Compound; Space group; Case; Method; Remark; Result
La₆PAs₅; C2/m; (010)-oriented surface, 12.9 Å film; HSE06 hybrid DFT; -; EA 3.43 eV
K₄PbF₆; R3̄c; neutral interstitial Cu, 44-atom cell; CAM-B3LYP; doubtful; theoretical widest gap in the density of states around EF 4.439 eV
ZrSnMoSe₆; P3̄1c; -; rev-vdW-DF2; -; "density ρ 5.948 g/cm^3; ⟨dNN⟩ 2.606 Å; unit-cell edge length a 6.588 Å; cell length c 11.58 Å; Sn–neighbour distance averaged over the 6 closest atoms 2.807 Å; Mo–neighbour distance averaged over the 6 closest atoms 2.565 Å"
La4BiAsSe2; P2/m; Pb substituting for Bi, 25% Pb; HSE06 hybrid DFT; -; electronic DOS in a window of about ±0.4 eV centered on the Fermi energy 0.335 states/eV per atom
YSc₂AlC; P4/mmm; Zr-for-Y substitution, 1 in 8; HSE06 hybrid DFT; doubtful: the average over energy may be far from the value at the Fermi level itself, and can even change the other way; electronic DOS in a window of about ±0.4 eV centered on the Fermi energy 0.184 states/eV per atom
MgBiO₃; R3; -; GGA-PBEsol; -; "single-crystal elastic constant C13 68.86 GPa; single-crystal elastic constant C33 170.8 GPa; single-crystal elastic constant C44 55.14 GPa; Poisson's ratio (Voigt–Reuss–Hill average) 0.297"
Ru2IrO6; -; (0001) film, about 8 Å thick ({111} on the underlying cubic axes), with S for the outermost O; HSE06 hybrid DFT; -; theoretical band gap Eg 0.00 eV
Zr₄O; R3̄; neutral O-site vacancy (site 1 of 2), 30-atom cell, Zr-rich; PET-OMat-S (machine-learned potential); -; defect formation enthalpy ΔHf 0.11 eV
Ta₅W₄Mo; P4/mmm; Zr-for-Ta substitution (site 3 of 3), 1 in 20; r2SCAN meta-GGA; -; electronic DOS in a window of about ±0.4 eV centered on the Fermi energy 0.778 states/eV per atom
Ga₅Al₂As₆Sb; Cm; neutral Sb antisite on the As site (site 6 of 6), 42-atom cell, from the pure elements; r2SCAN+D3(BJ)-ATM+SOC; doubtful: it includes the strain energy of another functional's geometry; defect formation enthalpy ΔHf 0.53 eV
Ag₂TeS₂Se; Cmc2₁; (010)-oriented surface, 8.4 Å film; MS1; -; E_vac − E_VBM 5.45 eV
MgSn2O3; Pmmn; sheet, 2 layers; rVV10; -; theoretical minimum direct band gap 1.700 eV
Ti2Ir; I4/mmm; neutral Ir-on-Ti antisite, 27-atom cell; GGA-PBEsol; -; electronic DOS in a window of about ±0.4 eV centered on the Fermi energy 0.639 states/eV per atom
MgPd₂Zn; P4/mmm; (110)-oriented surface, 6.2 Å film; r2SCAN meta-GGA; doubtful; electronic DOS in a window of about ±0.2 eV centered on the Fermi energy 0.379 states/eV per atom
Pd₂NiAu₃Sn₆; C2/m; (110)-oriented surface, 8.1 Å film; r2SCAN meta-GGA; -; "⟨dNN⟩ 2.655 Å; slab thickness d between the centres of the outermost atoms 7.123 Å; minimum nearest-neighbour distance 2.581 Å"
MoSi₃C₄; Cm; -; HSE06 hybrid DFT; -; electronic DOS in a window of about ±0.2 eV centered on the Fermi energy 0.117 states/eV per atom
Mg₂MoWSe₈; P2; -; TM; doubtful: it includes the strain energy of another functional's geometry; formation energy referenced to the P2/c phases of MgMoSe₄ and MgWSe₄ -0.294 meV/atom
α-WO₃; P4/ncc; Au-for-W substitution, 1 in 8; r2SCAN meta-GGA; doubtful; "unit-cell edge length a 5.230 Å; cell length c 7.843 Å; average distance from the dopant site to its 5 nearest neighbors 1.951 Å"
MgSc₂Au₄Al; R3̄m; Sn-for-Mg substitution, 1 in 4; SevenNet-l3i5 (machine-learned potential); -; ΔE_sub 0.54 eV
BaMo3Te3; P63/m; (0001) surface, 11.4 Å film; r2SCAN meta-GGA; -; "⟨dNN⟩ 2.817 Å; slab thickness d between the centres of the outermost atoms 9.520 Å; minimum nearest-neighbour distance 2.432 Å"
Ca₃LaNi₈; R3m; -; HSE06 hybrid DFT; -; electronic DOS in a window of about ±0.4 eV centered on the Fermi energy 0.477 states/eV per atom
BaPdP; I4₁md; -; HSE12; -; electronic DOS in a window of about ±0.2 eV centered on the Fermi energy 0.431 states/eV per atom
IrNi₂AgO₆; R3; -; GGA-PBEsol; -; "electronic DOS in a window of about ±0.4 eV centered on the Fermi energy 0.706 states/eV per atom; spin polarization near EF -9.82 %; maximum spin magnetic moment on a single atom 1.028 μ_B"
SrInBF6; P1; -; rVV10; -; lowest zone-center optical phonon frequency (negative if imaginary) 34.21 1/cm
Nb₂MnPd₉; P4/mmm; neutral Mn antisite on the Pd site (site 3 of 4), 24-atom cell, from the pure elements; r2SCAN meta-GGA; -; defect formation enthalpy ΔHf 0.46 eV
Co3Sn2Se2; R-3m; I substituting for Se, 1 in 8; GGA-PBEsol; -; ΔE_sub 1.55 eV
Pt₄Ni₃Sn; I4/mmm; -; r2SCAN meta-GGA; -; theoretical band gap Eg 0.00 eV
Nb₆WPt; I4/mmm; neutral Nb antisite on the Pt site, 32-atom cell, from the pure elements; r2SCAN+SOC; -; defect formation enthalpy ΔHf 0.76 eV
La₃BiTe₂; C2/m; -; PET-OMAD-S (machine-learned potential); -; "Poisson's ratio (Voigt–Reuss–Hill average) 0.366; polycrystalline longitudinal sound velocity 3.211 km/s; transverse sound velocity vt of the polycrystalline aggregate 1.476 km/s; θD from the mean sound velocity 153.5 K"
VPt₇; I4/mmm; (100)-oriented surface, 3.9 Å film; r2SCAN meta-GGA; -; "electronic DOS in a window of about ±0.2 eV centered on the Fermi energy 1.181 states/eV per atom; spin polarization near EF 23.20 %; maximum spin magnetic moment on a single atom 1.206 μ_B"
GdPd₂Si₃; P6/mmm; -; r2SCAN meta-GGA; -; magnetization M 1.17 Bohr magnetons per atom
A15 Nb₃Ir; -; Fe-for-Ir substitution, 1 in 8; r2SCAN+rVV10; -; ΔE_sub 2.29 eV